DFT results

formula & space group & system & functional & remark & result \\
\hline
PbCd$_{4}$Se$_{5}$ & No. 160 & on the lattice of PbCd4S5 & GGA-PBEsol & - & electron band mass 0.17 m_e \\
Nb2AlN & P63/mmc & +1.2% biaxial strain in the (10-10) plane & GGA-PBEsol & - & electronic DOS in a window of about ±0.2 eV centered on the Fermi energy 0.290 states/eV per atom; elastic strain energy 4.292 meV atom⁻¹; mean in-plane stress σ$_{∥}$ (positive = tensile) 4.250 GPa \\
AlB$_{2}$ (aluminum diboride) & No. 191 & on the lattice of MgB2 & GGA-PBEsol & - & minimum optical phonon frequency ω$_{min}$ at the Γ point (imaginary modes negative) 197.7 cm-1 \\
RbAuC2 & P4/mmm & - & rSCAN & - & ΔH$_{f}$ 0.1 eV per atom \\
ordered HgSe$_{0.75}$Te$_{0.25}$ & No. 160 & +2% biaxial strain in the (0001) plane & CHGNet 0.3.0 (machine-learned potential) & - & elastic strain energy 0.970 meV atom⁻¹; mean in-plane stress σ$_{∥}$ (positive = tensile) 0.345 GPa \\
LuInO3 & Cmc21 & - & MACE-MPA-0+D3(BJ) (machine-learned potential) & doubtful & atomic volume 13 Å3/atom \\
CaCu$_{4}$In$_{2}$Sn & No. 166 & on the lattice of CaPd4In2Sn & r2SCAN meta-GGA & - & electronic DOS in a window of about ±0.2 eV centered on the Fermi energy 0.408 states/eV per atom \\
Au6Mn5 & Immm & at 8 GPa & GGA-PBEsol & - & electronic DOS in a window of about ±0.4 eV centered on the Fermi energy 0.567 states/eV per atom; spin polarization near the Fermi level 3.69 %; highest spin magnetic moment among all atomic sites 3.634 μB \\
Mn$_{3}$Co$_{4}$Al & No. 69 & - & BEEF-vdW & - & electronic DOS in a window of about ±0.4 eV centered on the Fermi energy 0.730 states/eV per atom; spin polarization near the Fermi level 70.23 %; highest spin magnetic moment among all atomic sites 2.828 μB \\
Bi$_{5}$CN$_{4}$ & No. 87 & - & r2SCAN meta-GGA & doubtful: it relaxed to a cell whose proportions differ from the given one's by over 8% & electronic DOS in a window of about ±0.2 eV centered on the Fermi energy 0.118 states/eV per atom \\
AgScInAl & Pmmm & +1.5% uniaxial strain along [010] & rSCAN & - & calculated VBM–CBM gap 0.0 eV \\
AuCuFe2O4 & P-6m2 & +2.4% biaxial strain in the (0001) plane & r2SCAN meta-GGA & doubtful & elastic strain energy 9.222 meV atom⁻¹ \\
SrMnCl$_{4}$ & No. 10 & spins parallel & DFT-LDA & - & highest spin magnetic moment among all atomic sites 4.442 μB \\
Sr$_{2}$FeAsO$_{6}$ & No. 87 & spins alternating (101) planes & r2SCAN meta-GGA & - & highest spin magnetic moment among all atomic sites 4.039 μB; median energy of optical excitations 7.138 eV \\
Zr$_{3}$In$_{2}$Ga & No. 123 & -1.5% uniaxial strain along [100] & optB86b-vdW & - & electronic DOS in a window of about ±0.2 eV centered on the Fermi energy 0.745 states/eV per atom \\
Ba$_{3}$Sr$_{3}$Zn$_{2}$CdSn$_{3}$ & No. 44 & - & r²SCAN+D3(BJ) & - & atomic volume 34 Å3/atom \\
Pt$_{7}$In$_{3}$ & No. 12 & -1.6% uniaxial strain along [010] & r2SCAN meta-GGA & - & electronic DOS in a window of about ±0.2 eV centered on the Fermi energy 0.506 states/eV per atom; elastic strain energy 1.515 meV atom⁻¹; σ (uniaxial, tension positive) -1.868 GPa \\
Ba2CaF6 & I4/mmm & - & HSE06 hybrid DFT & doubtful: two programs disagree under PBEsol & cell parameter along the c axis 16.17 Å \\
Hf2MnCo3 & R-3m & - & GGA-PBEsol & doubtful & magnetocrystalline anisotropy K per atom (K > 0 for an easy axis) -0.255 meV atom⁻¹; MAE density (easy axis if positive) -3.104 MJ/m³ \\
C6H6GaIO2 & P-1 & - & rVV10 & doubtful & reciprocal of the direction-averaged inverse hole effective mass 3.146 m_e \\
EuAu & No. 63 & -0.8% biaxial strain in the (001) plane & GGA-PBEsol & - & electronic DOS in a window of about ±0.2 eV centered on the Fermi energy 2.393 states/eV per atom; ⟨v$_{F}$⟩ 1.393 10⁵ m/s; spin polarization near the Fermi level 75.75 %; highest spin magnetic moment among all atomic sites 6.576 μB; elastic strain energy 0.988 meV atom⁻¹; mean in-plane stress σ$_{∥}$ (positive = tensile) -0.522 GPa \\
CsKNa$_{2}$Hg$_{4}$P$_{4}$ & No. 107 & - & N12 & - & ΔH$_{f}$ 0.0 eV per atom \\
KPF$_{6}$ (potassium hexafluorophosphate) & No. 148 & +5.4% shear strain between [0001] and [11-20] & HISS & - & calculated VBM–CBM gap 11.4 eV \\
Mg$_{3}$Y$_{3}$ZnSi$_{2}$ & No. 189 & - & GGA-PBEsol & - & theoretical density 4.057 g/cm^3; ⟨d$_{NN}$⟩ 2.827 Å; a-axis length 7.110 Å; cell parameter along the c axis 4.311 Å; Zn-site bond length averaged over the 9 nearest neighbours 2.844 Å \\
Ta2GaSe2 & R-3m & +0.75% biaxial strain in the (0001) plane & rev-vdW-DF2 & - & electronic DOS in a window of about ±0.2 eV centered on the Fermi energy 0.453 states/eV per atom; elastic strain energy 1.130 meV atom⁻¹; mean in-plane stress σ$_{∥}$ (positive = tensile) 1.252 GPa \\
ordered TiTe$_{0.5}$Se$_{0.5}$ & No. 187 & - & GGA-PBEsol & - & ΔH$_{f}$ -0.9 eV per atom \\
RuIn3 & P42/mnm & -0.75% biaxial strain in the (110) plane & HSE06 hybrid DFT & - & strain along the (110) plane normal 0.491 % \\
AlNbO$_{4}$ (aluminum niobate) & No. 63 & on the lattice of AlVO4 & r2SCAN meta-GGA & - & ⟨d$_{NN}$⟩ 1.832 Å; Nb-site bond length averaged over the 4 nearest neighbours 1.842 Å \\
Hf$_{3}$Se$_{2}$Te$_{4}$ & No. 164 & - & optB88-vdW & - & atomic volume 29 Å3/atom \\
V$_{4}$CrNi$_{3}$ & No. 123 & - & GGA-PBEsol & - & theoretical density 7.604 g/cm^3; ⟨d$_{NN}$⟩ 2.482 Å; a-axis length 3.001 Å; cell parameter along the c axis 10.47 Å; mean first-shell distance at the Ni site 2.618 Å \\
Fe$_{2}$InN & No. 194 & - & HSE06 hybrid DFT & - & electronic DOS in a window of about ±0.2 eV centered on the Fermi energy 0.368 states/eV per atom; spin polarization near the Fermi level -15.22 %; highest spin magnetic moment among all atomic sites 3.134 μB \\
YSbS & No. 59 & on the lattice of YAsS & GGA-PBEsol & - & Θ$_{D}$ (elastic) 390.1 K \\